a mean-field microkinetic model on RPBE//rev-vdW-DF2 (worse than guessing on published processes) predicts that thermal ALD of Ni2Si on Ni-terminated δ-Ni2Si(100) (axes b < a < c) from Ni(CH2CHCH2)Cp, then SiH4 (doses: 10 Pa for 2 s then 100 Pa for 10 s, with 5 s purges) (remark: this model missed its lab check; growth from the precursor alone may be false; the precursor already loosens a ligand as it lands; the model has no sink for the precursor's carbon, so any that stays limits growth; saturation is unsure, as dense layers rebuild the surface; no growth of Ni2Si, with solid SiC favoured; that may be false, as this functional puts deposition too far uphill; not yet steady) has a net growth per cycle (GPC) of Ni at 100 °C of 0.032 atoms/nm² and a net growth per cycle (GPC) of Si at 100 °C of 0.064 atoms/nm². r2SCAN-D4/SMD//B3LYP-D4 gives the aqueous HF + Si(OH)3(OIn(OH)2(H2O)) reaction that gives Si(OH)4 + InF(OH)2(H2O) (undissociated molecules at 1 mol/L in pure water, no explicit solvent) (remark: checked against only a few measurements; the continuum hydrates HF too weakly) a ΔG at 25 °C of -31.3 kJ mol⁻¹. DFT-HSE06 predicts that wurtzite AlN co-doped with Zn (25% of cation sites) and Ti (25% of cation sites) (stress-free, one quasi-random Al24Zn12Ti12N48 cell) (remark: this method missed its lab check) has a theoretical VBM–CBM gap (counting any defect levels) of 2.42 eV. DFT-HSE06 predicts that polar orthorhombic (Pca2_1) Hf0.5Zr0.5O2, Si on 3.12% of cation sites, uncompensated O vacancies on 1.56% of O sites (stress-free, one quasi-random Zr16Hf15SiO63 cell) (remark: not checked against measurements) has an average clamped static dielectric constant of 22.7, a direction-averaged optical permittivity of 4.62, an εa at fixed strain (static, long axis) of 19.9, a clamped static relative permittivity along b of 23.9 and a polar-axis (c) static dielectric constant, strain-clamped of 24.3.